Compound & Symmetry & Case & Theory & Remark & Result \\
\hline
SiHN(C(CH$_3$)(NCH$_3$))(CH$_3$)* → SiN(C(CH$_3$)(NCH$_3$))(CH$_3$)* + H* on the Ir(111) surface & - & - & rev-vdW-DF2 & not checked against measurements & ΔE$_{rxn}$ (species adsorbed separately) 0.07 eV \\
decomposition of surface-bound SiICH$_3$ to surface-bound CH$_3$ and SiI on silicon-terminated tetragonal WSi$_2$(112) & - & - & rev-vdW-DF2 & this method missed its lab check; the surface itself rearranges; a much lower path may exist & forward barrier E$_a$,fwd, referenced to the adsorbed reactant 1.24 eV \\
trigonal Nb$_2$N (niobium subnitride) & P$\bar{3}$1m & Nb-site Si, chemical potentials bounded by the elemental phases or spontaneous vacancy formation, competing compounds not considered & r²SCAN & not checked against measurements & defect formation energy of dissolved Si, Nb-rich chemical potentials, bulk Si reference 2.81 eV; defect formation energy of dissolved Si, N-rich chemical potentials, bulk Si reference 1.23 eV \\
amorphous Al2O3 with 7.2 OH per nm², carrying the product of Ru(dmbd)(CO)3 → Ru(dmbd)(CO)2* + CO & - & H2 adsorbed, 1.11 nm² cell & transition-state theory on rev-vdW-DF2//r2SCAN+rVV10 & not checked against measurements; one patch of a glass that a learned potential made; the slab has a lower form & Arrhenius activation energy E$_a$,des for desorption of the intact molecule, T = 250 °C 0.02 eV; lg(k$_{des}$/s⁻¹), molecular desorption, T = 150 °C 12.3; lg(k$_{des}$/s⁻¹), molecular desorption, T = 250 °C 12.4; lg(k$_{des}$/s⁻¹), molecular desorption, T = 350 °C 12.4; lg(k$_{des}$/s⁻¹), molecular desorption, T = 450 °C 12.4 \\
cubic gallium monoarsenide & - & vacancy-assisted diffusion of substitutional P on As sites, path: the lowest for long-range travel, charge +1 & r²SCAN & a rival form or path lies close; this method missed its lab check & ΔP$_{min}$, lowest principal value of the transition-state elastic dipole tensor less the orientational average of the ground-state one (P > 0 for expansion) -6.5 eV; second-largest eigenvalue of the migration dipole tensor P$_{sad}$ − ⟨P$_{gs}$⟩, ground state averaged over its orientations, positive sign for dilation -1.1 eV; largest eigenvalue of ΔP$_{ij}$ = P$_{ij}$(saddle) − ⟨P$_{ij}$(ground state)⟩ averaged over orientations (positive for lattice expansion) 15.2 eV \\
N-doped tetragonal (P42/nmc) HfO$_2$ with N on 3.12% of anion sites and charge-compensating O vacancies on 1.56% of O sites & - & Hf$_{32}$O$_{61}$N$_2$ cell, energetically most favorable orientation of this phase when held to the polar phase's (111) plane at 0% equibiaxial strain & r2SCAN+rVV10 & this method missed its lab check; the tetragonal cell is distorted, and is tetragonal only on average & one third of the trace of the static dielectric tensor at fixed strain 38.6; static ε^S$_{33}$ in the film frame, fourfold axis at ~55° to the film normal 33.4; smallest principal component of the clamped static dielectric tensor 19.3; intermediate principal static dielectric constant at constant strain 40.2; largest principal static ε$_r$ at constant strain 56.2 \\
clean Ru(0001) surface & - & (cyclopentadienyl)tris(dimethylamido)hafnium adsorbed, slab cell with a surface area of 1.01 nm² & transition-state theory on r2SCAN+rVV10 & crowded by its periodic images & Arrhenius activation energy E$_a$,des for desorption of the intact molecule, T = 250 °C 3.47 eV; log10 of the attempt frequency for molecular desorption in s⁻¹ at 250 °C 23.8; lg(k$_{des}$/s⁻¹), molecular desorption, T = 150 °C -17.5; lg(k$_{des}$/s⁻¹), molecular desorption, T = 250 °C -9.6; lg(k$_{des}$/s⁻¹), molecular desorption, T = 350 °C -4.2; lg(k$_{des}$/s⁻¹), molecular desorption, T = 450 °C -0.4 \\
zirconium-doped wurtzite GaN (6.25% of the cation sites) with 2.08% compensating cation vacancies & - & no applied stress, one SQS realization with cell contents Ga$_{44}$Zr$_3$N$_{48}$ & r2SCAN+rVV10 & - & mass density 6.004 g cm⁻³; effective polar phonon frequency perpendicular to c 537 cm^-1; effective polar optical phonon frequency parallel to the c axis 501 cm^-1 \\
B$_2$H$_6$ on TiN(111) covered by a full layer of O at the positions the next N atoms would take & - & molecular adsorbate, areal density 1.08 nm⁻² & r2SCAN+rVV10 & an idealized termination & total Bader charge summed over the adsorbate atoms, net of nuclear charge 0.01 e; ΔWF on adsorption 0.00 eV \\
RuAl(100) slab with one Nb atom substituted at the Ru site 4.3 Å below its Al-terminated surface & - & - & rev-vdW-DF2 & - & height of Nb relative to the top atomic plane of the clean surface -4.36 Å; off-site relaxation distance of niobium 0.06 Å; distance between Nb and the closest Ru atom 2.71 Å; distance between Nb and the closest Al atom 2.72 Å; Nb Bader charge 0.60 e; maximum host-atom displacement 0.21 Å \\
hydroxylated w-ZnO(0001) with a bridging OH coverage of 5.6 nm⁻² & - & surface O atom (bonded to 3 Zn, and to Ga of the adsorbate; level with the adsorbate-free surface's top heavy atom) beside the adsorbed product of the step O-H* + GaEt3 → O-GaEt2* + C2H6, at a coverage of 0.92/nm² & r2SCAN ΔSCF on r2SCAN+rVV10 geometries & its lab check passed, but had no case like this; the slab has an unscreened polarization field; the slab's own field lowers the top's lines by roughly 0.2 eV against the substrate's; the product may have lower forms & O 1s XPS binding energy referred to the vacuum level of the surface before adsorption and calibrated to a single measured peak 532.54 eV; O 1s chemical shift referenced to the substrate's own O 1s line -0.73 eV; O 1s CLS in the initial-state approximation, relative to the substrate peak -0.75 eV \\
gaseous InH(NEtMe) & - & name: (ethylmethylamido)hydridoindium & binary-encounter-Bethe (BEB) theory on Hartree-Fock orbitals with an ωB97M-V threshold & not checked against measurements & total electron-impact ionization cross section Q$_{ion}$(50 eV) 14.2 Å²; total electron-impact ionization cross section Q$_{ion}$(70 eV) 15.0 Å²; total electron-impact ionization cross section Q$_{ion}$(100 eV) 14.6 Å²; total electron-impact ionization cross section Q$_{ion}$(200 eV) 11.8 Å²; total electron-impact ionization cross section Q$_{ion}$(500 eV) 7.03 Å²; total electron-impact ionization cross section Q$_{ion}$(1000 eV) 4.31 Å² \\
gaseous BH2 & - & name: boron dihydride & CCSD(T)//ωB97X-D3(BJ) & not checked against measurements; a ground state's spin is unsure & electron affinity E(optimized neutral) − E(optimized anion) 0.26 eV; vertical detachment energy (VDE) of the anion 0.25 eV \\
a-InGaZnO$_4$ & - & O atom (bonded to 2 In and 1 Ga; 3.08 Å from the defect) at interstitial H (charge +1; as a hydroxyl; nearest metals Ga at 2.5 Å, In at 2.6 Å, In at 2.8 Å, Zn at 2.8 Å and Ga at 2.8 Å) & r²SCAN & such values missed their lab check; a learned potential made the glass; the sign means little, as η is near 1 & electric quadrupole coupling constant C_Q of the O-17 nucleus -5.06 MHz; EFG tensor asymmetry 0.94 \\
reaction Rh(cyclo[CH2CHCHCHCHCH])(EtCp)* → Rh(EtCp)* + cyclo[CH2CHCHCHCHCH]* on Rh(211) & - & - & RPBE//rev-vdW-DF2 & this method puts whole depositions too far uphill; a bond is so stretched that an adsorbate may be little more than its pieces & ΔE$_{rxn}$ (species adsorbed separately) -0.54 eV \\
6-atom Ru nanocluster on adsorbate-free beta-Mo$_2$N(001) & - & lowest-energy 2D structure, lying flat & GGA-PBEsol & the flat form isn't level & shortest Ru-Ru distance in the cluster 2.44 Å; shortest distance to a surface N atom 1.92 Å; Q$_{Bader}$ of the cluster -1.88 e; μ$_{spin}$(cluster), Hirshfeld 0.0 μB; adhesion energy from a single-point free-cluster reference at the supported geometry (positive if bound) 22.38 eV \\